DFT results

According to MACE-MPA-0 (machine-learned potential), orthorhombic Ni4Co2FeMn [Pmm2] (+0.75% biaxial strain in the (001) plane) has a ΔE vs. the undeformed cell of 0.821 meV per atom and an average in-plane stress (tensile positive) of 1.529 GPa.

At the EAM (force field) level, tetragonal NiPt2Co6Fe5 [P4mm] (+1.5% uniaxial strain along [110]) shows a ΔE vs. the undeformed cell of 1.674 meV per atom and a uniaxial stress σ (positive in tension) of 3.101 GPa.